DFT results

Calculations on trichloro(cyclopentadienyl)hafnium adsorbed on a full inhibitor layer of aniline (bound by aniline + OH* → C6H6N* + H2O; 4.2 per nm²) on amorphous HfO2 with 6.7 OH per nm² (1.19 nm² cell) with rev-vdW-DF2//r2SCAN+rVV10 (remark: not checked against measurements; one patch of a glass that a learned potential made) yield a molecular adsorption energy (negative if bound) of -0.54 eV.
With RPBE//r2SCAN+rVV10, we obtain for the reaction C2H5S* → C2H5* + S* at a full inhibitor layer of diethyl sulfide (bound by Et2S → C2H5S* + C2H5*; 2.2 per nm²) on clean (100) surface of TiN (surface cell area 1.78 nm²) (remark: r2SCAN+rVV10 missed its lab check on layers' densities and losses; the reference surface relaxed to a lower form) a ΔE‡ of 1.80 eV.
With transition-state theory on rev-vdW-DF2//r2SCAN+rVV10, we obtain for the reaction [C4H9S]* + MoO2Br2 → Br* + [C4H9S]MoO2Br* at a full inhibitor layer of butanethiol (bound by BuSH → C4H9S* + ½ H2; 6.1 per nm²), less one molecule per cell, on bare W(110) surface (1.48 nm² supercell, gas pressure 10 Pa) (remark: not checked against measurements; from a constrained structure, not a true saddle; the adsorbed precursor is ionized, so this holds only at about one per cell; the reference layer relaxed to a lower form; the top may be a constrained point on the way into the layer; with estimated vibrations) an activation energy for reaction out of the adsorbed state from the Arrhenius equation at 400 °C of 0.77 eV and a base-10 logarithm of the unimolecular rate constant from the adsorbed state in s⁻¹ at 400 °C of 6.4.
Calculations on the reaction O-H* + Ir(MeCp)(chd) → O-Ir(chd)* + MeCpH (Ir(MeCp)(chd) = (1,3-cyclohexadiene)(methylcyclopentadienyl)iridium) at a full inhibitor layer of (dimethylamino)trimethylsilane (bound by SiMe3(NMe2) + H* → SiC3H9* + C2H7N; 2.8 per nm²) on amorphous SiO2 with 4.1 OH per nm² (1.45 nm² cell, gas at 10 Pa) with transition-state theory on optB88-vdW//r2SCAN+rVV10 (remark: not checked against measurements; from a constrained structure, not a true saddle; one patch of a glass that a learned potential made; the slab has a lower form; with estimated vibrations) yield an activation energy for reaction out of the adsorbed state from the Arrhenius equation at 250 °C of 3.80 eV, a base-10 logarithm of the unimolecular rate constant from the adsorbed state in s⁻¹ at 250 °C of -23.0 and a log10 of the reaction probability at 250 °C of -34.3.
Calculations on the reaction [C4H10O3P]H* + HfCl4 → [C4H10O3P]HfCl3* + HCl at a full inhibitor layer of butylphosphonic acid (bound by BuPO3H2 → PC4H10O3* + ½ H2; 5.7 per nm²), less one molecule per cell, on bare Ru(0001) (1.57 nm² cell, gas at 10 Pa) with transition-state theory on r2SCAN+rVV10 (remark: not checked against measurements; a higher saddle may lie on the way; from a constrained structure, not a true saddle; the reference layer relaxed to a lower form; the top may be a constrained point on the way into the layer; with estimated vibrations) yield a log10 of the site-normalized net reaction rate in s⁻¹ at 150 °C, with competing channels neglected of -5.9, a log10 of the site-normalized net reaction rate in s⁻¹ at 250 °C, with competing channels neglected of -4.9 and a log10 of the site-normalized net reaction rate in s⁻¹ at 350 °C, with competing channels neglected of -4.1.
Calculations on bis(cyclopentadienyl)dimethylhafnium adsorbed on a full inhibitor layer of acetylacetone (enol) (bound by Hacac → C5H7O2* + ½ H2; 2.7 per nm²), less one molecule per cell, on bare Cu(111) (1.48 nm² cell, gas at 10 Pa) with transition-state theory on r2SCAN+rVV10 (remark: not checked against measurements; with estimated vibrations) yield a common logarithm of the fraction of sites occupied by the intact molecule at equilibrium at 250 °C, disregarding reactions of -4.9.